{"compound": "the reaction SiH3N(CH3)2* → N(CH3)2* + SiH3* on Ru/Si-terminated CsCl-type RuSi(110)", "method": "harmonic transition-state theory on RPBE//rev-vdW-DF2", "remark": "the saddle has no imaginary mode on a rigid slab; it probably has a faster way to split", "log10 k_f(200 °C) in s⁻¹": 2.0, "log10 k_f(300 °C) in s⁻¹": 4.0, "log10 k_f(400 °C) in s⁻¹": 5.4, "base-10 logarithm of the per-site reverse rate constant in s⁻¹ at 300 °C and unit coverages": 8.7, "log10 of the fraction of gas-phase collisions with the surface that lead to reaction at 300 °C": -7.5}